Simulation summary

Within r2SCAN meta-GGA, ThPu2O6 (P-3m1) is found to have an electron effective mass of 5.50 mₑ.
V3As2 (C2/m) was studied in r2SCAN meta-GGA, where its distance between the nearest vanadium and arsenic atoms equals 2.47 Å.
Within r2SCAN meta-GGA, LaNbRuGe2 (I-4m2) is found to have an interband imaginary permittivity ε″ at 3 eV of 16 and an interband imaginary permittivity ε″ at 5 eV of 8.3.
Within r2SCAN meta-GGA, La2CuN (Cmcm) is found to have a CIELAB lightness of 69, a CIELAB a* (+ red, − green) of 0.00, a CIE 1976 b* coordinate of 1 and a CIELAB chroma of 2.
Within r2SCAN shifted to the HSE06 gap, Na3In3RuO8 (R-3m) is found to have a calculated absorption onset relative to the band gap of 0.73 eV, a direct absorption onset at α = 10 μm⁻¹ of 4.44 eV, a direct optical absorption coefficient α at λ = 589 nm of 0.00 per μm and an ideal solar conversion efficiency of a 0.5 micron thick PV cell without phonon-assisted absorption of 5.4 %.
Within r2SCAN+rVV10, TlH2I3 (C2/c) is found to have an electric field gradient V_zz at Tl of 8.52 ×10²¹ V/m², a Tl-site field-gradient asymmetry parameter of 0.65, an electric field gradient V_zz at H of 0.75 ×10²¹ V/m², a H-site field-gradient asymmetry parameter of 0.03, an absolute value of the nuclear quadrupole coupling constant of hydrogen of 0.052 MHz and a highest-frequency H NQR line of 0.039 MHz.
Within r2SCAN meta-GGA, VRhIr2 (Amm2) is found to have an absorption cross section per unit volume of a small sphere in water from 400 to 700 nm of 5.3 μm²/μm³ and an absorption cross section per unit volume of a small sphere in water from 700 to 1350 nm of 2.2 μm²/μm³.
tungstia (R-3c) was studied in r2SCAN meta-GGA, where its VB1–VB2 splitting equals 0.00 eV.
Mg(SCN)2·4H2O (P21/c) was studied in HSE06 hybrid DFT, where its calculated band gap E_g equals 5.39 eV.
Within r2SCAN meta-GGA, Hf2ZrCo4Si4 (Immm) is found to have a ⟨q_Bader⟩(Hf) of 1.66 e, a ⟨q_Bader⟩(Zr) of 1.55 e, a ⟨q_Bader⟩(Co) of -0.59 e and a ⟨q_Bader⟩(Si) of -0.62 e.
Within r2SCAN meta-GGA, recoil-free γ-ray resonance absorption by tin-119 in dipotassium hexafluorostannate (P-3m1) is found to have a δ(Sn) relative to CaSnO3 or SnO2 of -0.24 mm/s, a quadrupole splitting ΔE_Q of Sn of -0.31 mm/s, an electric field gradient V_zz at Sn of 3.72 ×10²¹ V/m² and a Sn-site field-gradient asymmetry parameter of 0.00.
ordered Ba0.5Ca0.5Si (Pmc21) was studied in r2SCAN meta-GGA, where its plasma frequency ω_p equals 1.73 eV, its RMS Fermi velocity equals 2.85 ×10⁵ m/s, its λ × ρ_0 equals 59.5 ×10⁻¹⁶ Ω m², its minimum plasma frequency equals 1.16 eV, its ħω_p (max) equals 2.26 eV and its product of resistivity and electron mean free path along the most favourable axis equals 42.1 ×10⁻¹⁶ Ω m².
Within r2SCAN meta-GGA, MgGa5 (Cm) is found to have a CIELAB lightness of 96, a CIELAB a* (+ red, − green) of 0.00, a CIE 1976 b* coordinate of -1 and a CIELAB chroma of 1.
Sc3Ni4Si4 (Immm) was studied in r2SCAN meta-GGA, where its electric field gradient V_zz at Ni equals -3.34 ×10²¹ V/m², its Ni-site field-gradient asymmetry parameter equals 0.48, its absolute value of the nuclear quadrupole coupling constant of nickel equals 13.1 MHz and its highest-frequency Ni NQR line equals 6.78 MHz.
Within r2SCAN meta-GGA, KCaAlH6 (P312) is found to have a VB1–VB2 splitting of 0.00 eV.
Ni5Pt6Sb (Immm) was studied in r2SCAN meta-GGA, where its mean Bader atomic volume of nickel equals 10.1 Å^3, its mean Bader atomic volume of platinum equals 16.9 Å^3 and its mean Bader atomic volume of antimony equals 14.8 Å^3.